Simulation summary

Compound; Symmetry; Case; Theory; Remark; Result
antipolar orthorhombic (Pbca) HfO2 with Ho on 12.5% of the cation sites and compensating vacancies on 3.12% of the O sites; -; stress-free, one quasi-random Hf28Ho4O62 cell; DFT-LDA; "not checked against measurements; 4f levels left out"; calculated bandgap (counting any defect levels) 3.83 eV
ordered inverse spinel zinc orthostannate; P4122; arsenic at the zinc position, at the 4a Wyckoff position with 6 O nearest neighbours, average distance 2.13 Å; r2SCAN with HSE06 band edges; a further charge may be stable; "highest thermodynamically stable charge state 3 e; minimum stable charge state 1 e"
rutile germania; -; oxygen vacancy paired with sulfur at the oxygen position, ground-state configuration along the migration path; DFT (PBEsol); "a rival form or path lies close; not checked against measurements"; "lowest eigenvalue of the elastic dipole tensor in charge state +2, with the Fermi level at the VBM (positive for lattice expansion) 16.0 eV; intermediate principal value of the elastic dipole tensor (positive = expansive) for charge state +2, Fermi level at the VBM 20.5 eV; largest principal elastic dipole component, q = +2, Fermi level referenced to and set at the VBM (positive sign for lattice dilation) 27.8 eV"
hydroxylated α-Al2O3(0001), with 15.3 bridging OH per nm², after replacing 10.2 OH per nm² by Br; -; 1.37 nm² cell; r2SCAN+rVV10; a rebuilt layer, which a real surface needn't reach; d(Br-Al), mean for added Br bonded to 1 Al 2.268 Å
aqueous-phase hydrolysis of the Ga-O linkage by water in the GaCl2(H2O)-OGa(OH)2(H2O) cluster representing Ga2O3; -; 3 extra explicit H2O, pure water, hydrolysis reaction; B3LYP-D4/C-PCM; "this method missed its lab check; the metal has fewer neighbors than in many solids, so may react far more easily than its film; the metal may hold too few waters; ωB97M-V's barriers on metals are below measured ones; forms with a further bridge, which can be much lower, were left out"; Gibbs free energy increase at 25 °C between the two points that define the ωB97M-V barrier 38.8 kJ/mol
the reaction CH3CH2OH* → CH3CH2O* + H* on Rh(111) precovered with 1.9 acac per nm²; -; 1.57 nm² cell, acac: acetylacetonate; r2SCAN+rVV10//rev-vdW-DF2; "the same calculation in rev-vdW-DF2 missed its lab check on clean surfaces' barriers; the barrier may be too high, as the path starts above the reactants' lowest state; any barrier to entering the layer is left out; the slab's lower magnetic state isn't used"; transition-state energy referenced to the vapour-phase reactant -0.07 eV
flat-held layered hexagonal Al0.75Sc0.25N containing P substituents on 2.08% of anion sites; -; fully relaxed Al36Sc12PN47 supercell, one special quasi-random structure; DFT (PBEsol); not checked against measurements; total energy relative to the wurtzite structure 114.2 meV per formula unit
transition state of the gas-phase reaction MoCp2 + Si(OH)(OSiH3)3 → MoH(OSi(OSiH3)3)Cp2; -; "singlet path; second reactant: a molecular model of a lone silanol; surface modeled: silica"; ωB97X-D3(BJ); -; "H···O separation in the bond undergoing cleavage 1.19 Å; H-O Mayer bond order (breaking bond) 0.43; distance between the Mo and H atoms of the bond being made 1.81 Å; MBO(Mo···H) for the bond being formed 0.43; distance between the Mo and O atoms of the bond being made 2.22 Å; MBO(Mo···O) for the bond being formed 0.26"
non-crystalline In–Ga–Zn oxide with [In]:[Ga]:[Zn] = 3:2:1; -; "Ga atom (bonded to 5 O; 3.35 Å from the defect) at an O vacancy holding two H (charge 0; as two H on metals; the missing O was bonded to 2 In, 1 Ga and 1 Zn; nearest metals Zn at 1.7 Å, Ga at 2.0 Å, In at 2.8 Å, In at 2.8 Å and In at 3.2 Å)"; r2SCAN meta-GGA; "not checked against measurements; a learned potential made the glass; includes a lasting rearrangement of the glass; with the core hole its sign may differ"; "Ga 1s binding energy shift in the initial-state approximation, relative to the Ga mean in the pristine film -0.04 eV; initial-state gallium 1s core-electron binding energy minus that of the same atom without the defect -0.14 eV"
pristine Ag(111); -; ordered monolayer of the carboxylic acid C12H25NO2 (R-COOH → RCOO* + ½ H2, R = 11-aminoundecyl); rev-vdW-DF2; "not checked against measurements; a small difference, which magnifies errors"; "grafting energy per additional molecule between grafting densities of 3.97 and 4.63 nm⁻² (negative = favourable) -0.8 eV; grafting energy per additional molecule between grafting densities of 4.63 and 5.56 nm⁻² (negative = favourable) -1.8 eV"
clean, 2×1-reconstructed (001) face of silicon; -; "band of the scissor of GeH2 bonded to Ge (mixed with the scissor of GeH2 bonded to two Ge; one mode per cell) at the reacting site after the step Ge2H6(g) → Ge2H5* + H* (at the two atoms of one dimer (bare Si and bare Ge)), cell area 2.4 nm²"; DFT (PBEsol); "not checked against measurements; the product may have lower forms"; per-cell infrared absorption intensity for light polarized normal to the surface 0.0 km/mol
amorphous Ga-Zn-O with Ga:Zn = 1:5; -; "O atom (bonded to 4 Zn; 2.67 Å from the defect) at an O vacancy (charge +2; the missing O was bonded to 4 Zn; nearest metals Zn at 2.1 Å, Zn at 2.4 Å, Zn at 2.5 Å, Zn at 2.5 Å and Zn at 3.0 Å)"; HSE06 on r2SCAN geometries; "such values missed their lab check; a learned potential made the glass"; electric quadrupole coupling constant C_Q of the O-17 nucleus -2.72 MHz
amorphous In-Zn-O with In:Zn = 1:3; -; "Zn atom (bonded to 4 O; 2.54 Å from the defect) at interstitial H (charge +1; as a hydroxyl; nearest metals Zn at 2.3 Å, Zn at 2.5 Å, In at 2.6 Å, In at 2.9 Å and Zn at 2.9 Å)"; LAK on r2SCAN geometries; "such values missed their lab check; a learned potential made the glass; includes a lasting rearrangement of the glass"; electric quadrupole interaction constant C_Q(⁶⁷Zn) -19.2 MHz
non-crystalline In–Ga–Zn oxide with [In]:[Ga]:[Zn] = 2:1:3; -; "Zn atom (bonded to 4 O and 1 H; to 4 O without the defect; 2.08 Å from the defect) at interstitial H (charge -1; as H on metal; nearest metals Zn at 1.9 Å, In at 1.9 Å, Zn at 2.1 Å, Zn at 2.2 Å and In at 3.4 Å)"; r2SCAN meta-GGA; "not checked against measurements; a learned potential made the glass; usually not the lowest form at this charge; includes a lasting rearrangement of the glass; without the cell's charged background, about 0.2 eV higher per unit of positive charge; with the core hole its sign may differ"; "Zn 1s binding energy shift in the initial-state approximation, relative to the Zn mean in the pristine film 0.36 eV; initial-state zinc 1s core-electron binding energy minus that of the same atom without the defect 0.06 eV"
normal-density amorphous SiO2 generated by bond switching; -; one Cl2 molecule, energetically preferred site in one glass model, centered 2.88 Å from the nearest atom of the unperturbed network, closest approach Cl–O at 3.10 Å; PBE0-D3(BJ) on r2SCAN+rVV10 geometries; "not checked against measurements; the glass is a bond-switching model"; solution energy (relative to the free gas, negative if bound) -0.46 eV
wz-GaN:Li,Ti with 4.17% Li and 8.33% Ti as percentages of all cation sites; -; zero stress, one Ga42Ti4Li2N48 SQS supercell, coherent switching path through the planar layered-hexagonal structure; r2SCAN+rVV10; -; "volume per cation at the transition state 22.12 Å^3; saddle-point c/a ratio 1.394; calculated bandgap (at the transition state) 1.91 eV"
pristine Ta(110); -; ordered monolayer of the sulfonic acid C10H5F17O3S (R-SO3H → RSO3* + ½ H2, R = 1H,1H,2H,2H-perfluorodecyl), 3.72 molecules per square nanometre, with 2 in the computational cell; BEEF-vdW on rev-vdW-DF2 geometries; not checked against measurements; "grafting energy per molecule from the vapour onto the ungrafted surface (favourable when negative) -3.06 eV; WF of the uncoated surface 5.01 eV"
cassiterite (stannic oxide); -; cadmium at the tin position, total magnetic moment 1 μB for q = -1 and 0 μB for q = -2; HISS; "the carrier changes its orbital on the way; such barriers missed their lab check, and real ones can be far lower"; "height of the crossing point above the initial-state minimum in the configuration coordinate diagram, electron capture at q = -1 0.11 eV; electron capture barrier from Marcus theory (initial charge state -1) 0.22 eV; Eb (Marcus), hole capture, q = -2 0.10 eV"
antipolar orthorhombic (Pbca) HfO2 with Sc on 6.25% of the cation sites and compensating vacancies on 1.56% of the O sites; -; clamped to the polar phase's (111) plane at +2% biaxial strain, in its own lowest orientation, one quasi-random Hf30Sc2O63 cell; DFT (PBEsol); not checked against measurements; "shortest edge length of the pseudo-cubic unit cell 5.048 Å; intermediate pseudocubic lattice constant 5.086 Å; max(apc, bpc, cpc) 5.267 Å"
anatase titania; I41/amd; manganese at the titanium position, total magnetic moment 2 μB for q = +1 and 3 μB for q = 0; HISS; "the same atoms are lower as another defect; the spin is unsure; may be a broken-symmetry spin state; the host also self-traps holes; such barriers missed their lab check, and real ones can be far lower"; "Eb,p (classical, CC diagram, q = 0 before capture) 0.01 eV; Eb (Marcus), hole capture, q = 0 0.01 eV"
amorphous Ga-Zn oxide (Ga:Zn = 2:1); -; "H atom (neighbours Ga at 1.65 Å (which has 4 O), Zn at 1.68 Å (3 O); nearest O at 2.63 and 2.65 Å) at an O vacancy holding two H (charge +2; as one H on metal and a hydroxyl; the missing O was bonded to 2 Ga and 1 Zn; nearest metals Zn at 1.7 Å, Ga at 1.8 Å, Ga at 3.1 Å, Ga at 3.3 Å and Ga at 3.3 Å)"; r2SCAN meta-GGA; "such values missed their lab check, which had only other elements; a learned potential made the glass; includes a lasting rearrangement of the glass"; "²H quadrupole coupling constant C_Q 0.082 MHz; quadrupolar asymmetry parameter ηQ 0.28"
the gas-phase protolysis Zr(N(CH3)2)4 + HCOOH → Zr(N(CH3)2)3(HCOO) + HN(CH3)2; -; -; ωB97M-V//ωB97X-D3(BJ); this method missed its lab check on transition metals' reaction enthalpies; "298 K reaction enthalpy -111.3 kJ/mol; reaction Gibbs free energy (T = 100 °C, p = 1 bar) -110.9 kJ/mol; reaction Gibbs free energy (T = 200 °C, p = 1 bar) -111.3 kJ/mol; reaction Gibbs free energy (T = 300 °C, p = 1 bar) -111.9 kJ/mol; reaction Gibbs free energy (T = 400 °C, p = 1 bar) -112.5 kJ/mol"
ZrN (zirconium mononitride); Fm-3m; relaxed [100] tensile loading at a fixed hydrostatic pressure of −2 GPa, stress and strain measured from equilibrium at that pressure; r2SCAN meta-GGA; past the first instability in r2SCAN; "relative change in volume ΔV/V0 under 10% tensile strain 6.9 %; relative change in volume ΔV/V0 under 12.5% tensile strain 8.6 %; relative change in volume ΔV/V0 under 15% tensile strain 10.2 %"
shorted metal-ferroelectric-metal structure of Pca2_1 ZrO2(001) with W(110) as top and bottom electrodes; -; thickness 8 cation planes, bcc W matched in-plane to the film, ideal abrupt single-domain model, P measured from the cubic fluorite reference, per outermost cation at the top interface 1/2 O taken out and 1/2 F put in, P directed at the top interface; r2SCAN+rVV10; not checked against measurements; Δ(E_CBM − EF) at the top interface relative to the stoichiometric termination -0.38 eV
the reaction SiFCH3* → SiCH3* + F* on Mo/Si-terminated tetragonal MoSi2(110); -; -; RPBE//rev-vdW-DF2; not checked against measurements; reaction energy with each species adsorbed separately 0.06 eV
reaction Al(CH3)(Cp)* → Al(Cp)* + CH3* on Al-terminated D023-ZrAl3(110); -; -; rev-vdW-DF2; this method puts whole depositions too far uphill; reaction energy with each species adsorbed separately -0.07 eV
aqueous cleavage of the Zn-O bond of Zn(OH)(H2O)2-OZn(OH)(H2O)2 (a cluster model of an oxide of In, Ga, Zn or Sn, such as IGZO or ITO) by two HF; -; explicit solvation by 3 extra waters, 1 molar etchant in preassociated form, bond from metal to entering group formed first; ωB97M-V/SMD//B3LYP-D4; "this method missed its lab check; includes the metal's uptake of water; the metal may hold too few waters; forms with a further bridge, which can be much lower, were left out"; "electronic energy of the third intermediate, bond-intact adduct with a new group other than water on the metal, measured from the separated reactants -118.7 kJ/mol; relative electronic energy of TS4 (Zn–O bond breaking, separated reactants set to zero) -124.3 kJ/mol"
β-silicon nitride; -; germanium at the silicon position paired with carbon at the silicon position, charge +1, spin 1/2, about C1 symmetry, nucleus: Ge with 4 N at 1.80 to 1.90 Å, part of the defect, 3.34 Å from the atom with the most spin; HSE06 hybrid DFT; the isotropic part lacks core polarization; "isotropic hyperfine coupling A_iso of the ⁷³Ge nucleus 1.47 MHz; ⁷³Ge axial hyperfine parameter b (defined by A∥ = a + 2b) -0.10 MHz"
bare monoclinic HfO2(001); -; "N atom (bonded to H and 2 Si; donating an H bond to O) of intact adsorbed SiMe3(NHSiMe3), coverage 0.95 per nm²"; PBEsol ΔSCF on r2SCAN+rVV10 geometries; "its lab check passed, but had no case like this; the surface is metastable, as it has a lower form; at best metastable, as a reacted form is lower; a bond of the surface opens"; EB(N 1s) (adsorbate-free surface E_vac = 0, calibrated to one experimental line) 402.91 eV
one C atom on a suspended h-BN monolayer with a six-atom vacancy formed by removing one ring; -; -; rev-vdW-DF2 on r2SCAN+rVV10 geometries; barely checked against measurements; "energy required to remove the atom from its most stable site to the free-atom state 6.36 eV; ΔE_trap at the deepest site (relative to a pristine-sheet adatom, negative if trapped) -5.21 eV"
single Cr adatom on bare CoSi2(111), ending in a Si-Co-Si trilayer; -; -; RPBE; "the same calculation in r2SCAN+rVV10 missed its lab check on metal adatoms; functionals disagree on its spin"; energy change on adsorbing an isolated atom on the surface (negative if bound) -3.612 eV
amorphous InGaZnO4 of low density (4.75 g/cm³); -; "O atom (bonded to 1 In and 3 Zn; 2.50 Å from the defect) at an O vacancy holding one H (charge -1; as H on metal; the missing O was bonded to 3 In; nearest metals In at 1.7 Å, In at 1.7 Å, In at 2.2 Å, Zn at 3.1 Å and Zn at 3.3 Å)"; HSE06 on r2SCAN geometries; "such values missed their lab check; a learned potential made the glass; it may ionize in a larger cell; metals trap two of the electrons, and in HSE06 such forms are almost never as stable as charge +1"; electric quadrupole coupling constant C_Q of the O-17 nucleus 2.63 MHz